With r2SCAN, we obtain for the vacancy–N complex (V$_\text{O}$–N$_\text{O}$) in baddeleyite-type HfO$_{2}$ (minimum-energy configuration at every charge state) (remark: not checked against measurements) a charge-state transition level (+/0) referenced to the VBM of 3.25 eV, a pressure dependence of the (+1/0) level above E$_{V}$, d(E$_{T}$ − E$_{V}$)/dP of -2 meV/GPa and a pressure coefficient of the energy separation from the (+1/0) level up to the CBM of 7 meV/GPa.
With r2SCAN with HSE06 band edges, we obtain for an Ir substitutional on Si in 3C-SiC [No. 216] (remark: spin-orbit coupling matters here, and is left out; less sure for a partly filled d or f shell; a charge may not be stable) a charge-state transition level (2+/+) referenced to the VBM of 0.01 eV and a charge-state transition level (2+/+) under the CBM of 2.21 eV.